Task: estimate the Tersoff (force field) result for Si3C (#12) (-0.75% biaxial strain in the (001) plane).
Answer: lowest optical phonon at the zone centre (negative if imaginary) 145.8 cm⁻¹

Task: estimate the PBEsol result for BaCoCu2O4 (#123).
Answer: lowest optical phonon at the zone centre (negative if imaginary) 97.99 cm⁻¹

Q: What does r²SCAN give for ordered AlP0.75As0.25 (#160) (at 8 GPa)?
A: The lowest optical phonon at the zone centre (negative if imaginary) is 68.26 cm⁻¹, the mean lattice thermal conductivity at 300 K is 54.27 W/(m K), the lattice thermal conductivity across the c axis at 300 K is 63.68 W/(m K) and the mean lattice thermal conductivity at 300 K with a single isotope of each element is 54.27 W/(m K).

Task: estimate the Vashishta (force field) result for SiC (P3m1) (-1.5% uniaxial strain along [11-20]).
Answer: lowest optical phonon at the zone centre (negative if imaginary) 150.7 cm⁻¹